When the reaction CH2CH* → CH2* + CH* on Al-terminated γ-TiAl(110) is calculated with RPBE//rev-vdW-DF2 (remark: not checked against measurements), the ΔE_r (each adsorbed species calculated separately) is -0.51 eV.
When the gas-phase dissociation InMe2(OSiH3) → InMe2 + SiH3O is calculated with PBE0-D3(BJ)//ωB97X-D3(BJ) (remark: not checked against measurements), the bond dissociation energy D_0 is 4.11 eV.
We ran ωB97M-V//ωB97X-D3(BJ) on the gas-phase dissociative ionization e⁻ + SiF3(OtBu) → SiF2(OtBu)⁺ + F + 2 e⁻ (remark: not checked against measurements) and found that its 0 K thermochemical threshold energy is 14.40 eV.
When solution-phase Si–Br scission by H3PO4 (halogen-etched silicon model cluster Si(SiH3)3–Br, water as solvent) (associative attack at 1 molar etchant, with 3 more water molecules included explicitly) is calculated with ωB97M-V/SMD//B3LYP-D4 (remark: this method missed its lab check; the change with temperature is unreliable; rough, as its top isn't a saddle), the Δ‡G at 80 °C (greatest increase from the reactants or any preceding local minimum) is 60.2 kJ mol⁻¹, the log10 of the per-bond transition state theory rate in s⁻¹ at 80 °C in 1 M etchant is 4.0, the Δ‡G at 160 °C (greatest increase from the reactants or any preceding local minimum) is 75.7 kJ mol⁻¹ and the log10 of the per-bond transition state theory rate in s⁻¹ at 160 °C in 1 M etchant is 3.8.
We ran r²SCAN+rVV10 on HfF4 adsorbed on hydroxylated α-Al2O3(0001), with 15.3 bridging OH per nm² (coverage 0.73 per nm², intact) and found that its adsorbate net charge from Bader analysis is -0.15 e and its adsorption-induced change in vacuum level, ΔE_vac is 1.99 eV.
When S at the coincidence interface of Ru(0001) with Al-terminated α-Al2O3(0001) (most stable site, one solute atom per 0.76 nm², matched at 3:1 surface cells, rotated by 30°, Al2O3 strained by -1.6% and -1.6%) is calculated with r2SCAN (remark: an idealized interface, with no sites tried inside the Al2O3; a lower structure may exist), the r_min(S–Ru) measured from the solute is 2.34 Å, the r_min(S–Al) measured from the solute is 2.77 Å, the r_min(S–O) measured from the solute is 2.80 Å and the Voronoi cell volume of the S solute is 13.5 Å^3.
We ran PBE0-D3(BJ)/SMD//B3LYP-D4 on the breaking of the Ga-Sb bond in a cluster model of GaSb, Ga(OH)2(H2O)-SbH2, on reaction with HCl in the aqueous phase (3 extra explicit H2O, [preassociated etchant] = 1 M, via initial coordination of the entering group to the metal) (remark: this method missed its lab check; includes the metal's uptake of water; the metal may hold too few waters) and found that its ΔG(separated reactants → reactant complex) at 25 °C is -34.2 kJ mol⁻¹, its G(TS1) − G(separated reactants) for Ga–Cl formation at 25 °C is -13.2 kJ mol⁻¹, its relative free energy ΔG of IM1 at 25 °C (bond still intact, new ligand other than water at the metal centre, separated reactants taken as zero) is -56.4 kJ mol⁻¹, its Gibbs free energy of TS2 (2 H transfers) relative to the separated reactants at 25 °C is 36.5 kJ mol⁻¹, its G_rel of intermediate 2 after coordination of a new non-water ligand to the metal and before bond cleavage (25 °C, reference: separated reactants) is 12.1 kJ mol⁻¹ and its Gibbs energy of the third transition state relative to the separated reactants (Ga-O forms and Ga-Sb breaks, 25 °C) is 24.0 kJ/mol.
We ran HSE06 on an O interstitial (O_i) in α-silicon nitride (P31c) and found that its r_min(O–N), charge state q = +1 is 1.36 Å, its r_min(O–N), charge state q = 0 is 1.46 Å and its r_min(O–Si), charge state q = -2 is 1.72 Å.
When an O atom (bonded to 2 In and 1 Zn; 3.29 Å from the defect) at an O vacancy holding one H (charge +1; as H on metal; the missing O was bonded to 3 In; nearest metals In at 1.8 Å, In at 2.1 Å, In at 3.5 Å, In at 3.6 Å and In at 3.6 Å) in indium zinc oxide (amorphous, 2 In per 1 Zn) is calculated with HSE06 on r²SCAN geometries (remark: such values missed their lab check; a learned potential made the glass; includes a lasting rearrangement of the glass), the ¹⁷O quadrupolar coupling constant C_Q is 5.33 MHz.
We ran r²SCAN+rVV10 on the reaction OH* + AcOH → OAc* + H2O (AcOH = acetic acid) on Cu2O(100) with a bridging OH density of 5.6 nm⁻², as a model of the native oxide on Cu (supercell area of 1.43 nm²) and found that its bond distance of the new Cu-O bond in the final state is 1.96 Å.
We ran DD-PBE0 on HSE06 geometries on the N–Al complex (N_O–Al_Si) in quartz (silica) (P3221) (charge +1, spin 1/2, about C1 symmetry, nucleus: Si with 4 O at 1.58 to 1.73 Å, 2.84 Å from the atom with the most spin) and found that its integrated spin magnetization in the atom's Voronoi volume is 0.003 electrons.
We ran r2SCAN on the vacancy–N complex (V_O–N_O) in cassiterite (tin dioxide) (charge +1, atom: Sn with 1 N at 1.99 Å and 4 O at 1.99 to 2.07 Å, 2.0 Å from the defect) and found that its ground-state partial charge on tin from Bader analysis is 2.38 e and its Bader charge difference Δq of Sn (defective minus pristine crystal) is -0.20 e.
When SiHCl3 on hydroxylated bixbyite Y2O3(111) with 3.1 bridging OH per nm² (not dissociated, surface concentration 0.52E14 cm-2) is calculated with r²SCAN+rVV10 (remark: at best metastable, as a reacted form is lower in r2SCAN+rVV10), the min. d(Cl–Y), adsorbate Cl to surface Y is 2.83 Å, the min. d(Si–O), adsorbate Si to surface O is 1.63 Å, the length of the shortest O-H···Cl H-bond, measured from the surface H atom to the acceptor is 2.31 Å, the largest change in Si-Cl bond length on adsorption is 0.344 Å and the largest change in Si-H bond length on adsorption is -0.003 Å.
When an O atom (bonded to 1 In and 2 Zn; 3.11 Å from the defect) at interstitial H (charge -1; as H on metal; nearest metals In at 1.8 Å, In at 2.1 Å, Zn at 2.9 Å, In at 3.4 Å and In at 3.5 Å) in low-density a-InGaZnO4 (ρ = 5.53 g/cm³) is calculated with HSE06 on r²SCAN geometries (remark: such values missed their lab check; a learned potential made the glass; usually not the lowest form at this charge), the ¹⁷O quadrupolar coupling constant C_Q is 4.77 MHz.
When the gas-phase ion-pair formation e⁻ + ZrCl3(StBu) → ZrCl2(StBu)⁺ + Cl⁻ + e⁻ is calculated with B2GP-PLYP-D3(BJ)//ωB97X-D3(BJ) (remark: not checked against measurements), the 0 K thermochemical threshold energy is 8.05 eV.
When Si on Ni's site paired with interstitial Ni in Ni2Si (Pnma) (lowest such form found) is calculated with r2SCAN, the ΔV_rel, 144-site supercell is 17.5 Å^3, the Bader charge of the Si antisite atom is 0.93 e and the Bader charge of the Ni interstitial is -1.43 e.
When Hf0.5Zr0.5O2:Lu (Pca2₁, 6.25% cation-site substitution, 1.56% of O sites vacant for charge balance) (no applied stress, Hf15Zr15Lu2O63 quasirandom supercell (one configuration), homogeneous reversal via polar-spacer layer interchange) is calculated with PBEsol (remark: the same calculation in r2SCAN+rVV10 missed its lab check; real films switch at far lower fields), the intrinsic switching field from the maximum slope of the energy path, forward is 10.4 MV/cm and the backward-switching intrinsic E_c, from the steepest gradient of the energy–polarization path is 9.8 MV/cm.
When Te_Se defect in a free-standing 1T-ZrSe2 monolayer is calculated with HSE06 (remark: not checked against measurements), the q = 0 formation energy w.r.t. solid Te and solid Se is 0.79 eV.
When polar orthorhombic (Pca21) HfO2 with N on 1.56% of the anion sites and F on 1.56% of the anion sites (unstrained Hf32O62NF supercell) is calculated with PBEsol, the tr(ε^S)/3 (static, relative) is 22.1, the long-axis (a) static dielectric constant, strain-clamped is 19.9, the static dielectric constant along b at fixed strain is 24.1 and the clamped static relative permittivity along the polar axis c is 22.4.
When the gas-phase dissociation SiCl(NMe2) → SiCl + NMe2 is calculated with PBE0-D3(BJ)//ωB97X-D3(BJ) (remark: not checked against measurements), the bond dissociation energy D_0 is 3.90 eV.
We ran rev-vdW-DF2//r²SCAN+rVV10 on the etch step *IrF3 + *F → IrF4(g) (the Ir is an adatom, and takes F from the terrace) on Ir(111) bearing 3.9 terrace F per nm² (cell area 1.02 nm²) (remark: not checked against measurements; a higher saddle may lie on the way; the open-shell product is less sure) and found that its effective barrier including desorption, defined as the largest rise from any state to a later state is 2.83 eV.
We ran TASK on r²SCAN geometries on SiGe (F-43m) with Ga on 3.12% of the Ge sites (7.3×10²⁰ cm⁻³) (ordered alloy, periodic array of neutral dopants, at the undoped r2SCAN lattice, no spin-orbit coupling) (remark: not checked against measurements) and found that its penetration of the Fermi level into the valence band of the impurity-free host with as many holes in a uniform negative background is 0.329 eV.
When the gas-phase reaction Al(CH3CH(CH3)O)(CH3)2 + SiF(OH)(OSiH3)2 → Al(OSiF(OSiH3)2)(CH3)2 + CH3CH(CH3)OH (second reactant: a molecular model of a silanol beside a fluoride; surface modeled: silica) is calculated with PW6B95-D3(BJ)//ωB97X-D3(BJ) (remark: not checked against measurements; the pair has a much lower bound form, so the molecule may stay on the site instead; the new group bends back onto the metal, which a surface may not allow), the ΔH_r(T = 298 K) is -37.5 kJ mol⁻¹.
When thermal ALD of Mo on Mo(110) from MoOCl3, then NH3 (doses: 10 Pa for 2 s then 100 Pa for 10 s, with 5 s purges) is calculated with a mean-field microkinetic model on rev-vdW-DF2 (worse than guessing on published processes) (remark: this model missed its lab check; saturation is unsure, as dense layers rebuild the surface; by-products leave only because the model's crowding weakens their binding; unlimited, CVD-like growth from an endless supply of gas, with solid MoN favoured), the net growth per cycle of molybdenum at a deposition temperature of 400 °C is 0.18 atoms/nm².
We ran PBE0-D3(BJ) on gaseous Cu(hfac)2(PMe3) (hfac: hexafluoroacetylacetonato) and found that its μ is 6.64 D, its HOMO level is -7.22 eV, its theoretical E_gap (HOMO-LUMO) is 4.32 eV, its zero-point vibrational energy is 654.3 kJ mol⁻¹, its S° at T = 298 K is 884 J/(mol K) and its harmonic wavenumber of the strongest infrared band is 1239 cm⁻¹.
When the gas-phase reaction CoCp2 + H2 → CoCpH + CpH is calculated with transition-state theory on CCSD(T)//PBE0-D3(BJ) (remark: not checked against measurements; the saddle lies below the separated products; a ground state's spin is unsure; a large T1 diagnostic; the products need a change of spin; oxidative addition wasn't searched), the decadic logarithm of the rate per molecule (s⁻¹) at T = 200 °C with 100 Pa of the co-reactant is -13.2, the decadic logarithm of the rate per molecule (s⁻¹) at T = 300 °C with 100 Pa of the co-reactant is -10.1 and the decadic logarithm of the rate per molecule (s⁻¹) at T = 400 °C with 100 Pa of the co-reactant is -8.0.
When an isolated pair of neutral Be and Hf atoms (lowest electronic state found, spin-unrestricted) is calculated with scalar-relativistic CCSD(T) (remark: unlike r2SCAN's), the net number of unpaired spins at a separation of 0.25 Å is 2 and the net number of unpaired spins at a separation of 0.3 Å is 0.00.
When a C atom (bonded to 3 H and N; one of 3 alike) of intact adsorbed AlH3(NMe3) on pristine NiAl (110) facet (1.08 nm⁻² coverage) is calculated with r²SCAN ΔSCF on r²SCAN+rVV10 geometries (remark: not checked against measurements; the hole is probably overscreened in this small cell; a charge-transfer final state, so the main line may lie higher), the core-level C 1s binding-energy shift (relative to C bonded to 3 H and N in gaseous AlH3(NMe3), after adding the adsorbate-free surface's work function) is -0.08 eV and the final-state (screening) part of the C 1s shift (relative to C bonded to 3 H and N in gaseous AlH3(NMe3), after adding the adsorbate-free surface's work function) is -1.43 eV.
We ran r²SCAN+rVV10 on the band of the in-plane vibration of H bonded to three Ru (2 modes per cell) at the reacting site before the step F* + H* → HF (earlier: HF dissociates at a bond to H) on Ru(0001) with no preadsorbed species (simulation cell of 1.0 nm²) (remark: such values missed their lab check in r2SCAN+rVV10) and found that its harmonic wavenumber of the lowest mode in the band is 791 cm⁻¹ and its harmonic frequency ω of the band's highest-frequency mode is 816 cm⁻¹.
We ran RPBE//rev-vdW-DF2 on HCHO/RhSi(011) (MnP-type, Si-terminated, axes b < a < c) (remark: the same calculation in rev-vdW-DF2 missed its lab check on binding energies) and found that its G_ads (harmonic), 10 Pa, 200 °C is 0.36 eV, its G_ads (harmonic), 10 Pa, 300 °C is 0.62 eV and its G_ads (harmonic), 10 Pa, 400 °C is 0.87 eV.
We ran r²SCAN+rVV10 on the reaction OH(surface) + 1/2 Cl2(g) → Cl(surface) + 1/2 O2(g) + 1/2 H2(g) on hydroxylated monoclinic HfO2(-111), with 2.3 terminal OH and 2.3 bridging OH per nm², after replacing 1.5 OH per nm² by Cl (1.31 nm² cell) (remark: not checked against measurements) and found that its mean differential reaction energy over the range from zero to this coverage is 0.97 eV.
We ran r²SCAN+rVV10 on a free-standing HfO2 slab (parent phase: polar orthorhombic Pca21, orientation: (001), cation layers: 6) (polar axis c, 1×2 cell, with 2 × (OH⁻ added on the positive face and H⁺ added on the negative face), doped with 1 Al for Hf and 1 interstitial H per 52 Å² cell, dopants in the middle layers) (remark: not checked against measurements) and found that its average effective coordination number of Al is 5.8, its average nearest-neighbor bond length of Al is 1.931 Å, its avg. Al partial charge (Bader) is 2.52 e, its distance between the closest pair of Al and H atoms is 2.25 Å and its average bond vector change in regions remote from the dopants is 0.03 Å.